Calculated properties

DFT (r2SCAN) predicts that SrCoZnIn4 in P4/mmm has a B0 of 50 GPa.
DFT (r2SCAN) gives the yttrium cobalt boride YCo₄B₄ in P4₂/n, tetragonal a B0 of 233 GPa.
DFT (r2SCAN) predicts that LuNi in I41/amd has a B0 of 95 GPa.
DFT (r2SCAN) gives the calcium lutetium nitride CaLu₃N₃ in Pm3̄m, cubic (nonmagnetic calculation) a B0 of 134 GPa.
r2SCAN+U predicts that the lithium copper iron oxide LiCu₉Fe₁₀O₂₀ in P2/m, monoclinic has a B0 of 157 GPa.
DFT (r2SCAN) gives Zr4CoNi in I422 a B0 of 112 GPa.
DFT (r2SCAN) predicts that cubic silicon diphosphide (nonmagnetic calculation) has a B0 of 120 GPa. Experimentally, SiP2 (phase not stated) has a bulk modulus of 128.4 GPa (298 K).
DFT (r2SCAN) gives lithium niobite (LiNbO₂) in P6₃/mmc, hexagonal a B0 of 167 GPa.
r2SCAN+rVV10 gives FO₄PTi in C2/c, monoclinic a B0 of 79 GPa.
DFT (r2SCAN) gives intermetallic Zr₆Rh₂Cu in I4/mcm, tetragonal a B0 of 128 GPa.
DFT (PBE) gives TiFe in Pm-3m a B0 of 194 GPa.
r2SCAN+rVV10 gives CCl₂Ti₂ in P3̄m1, trigonal a B0 of 65 GPa.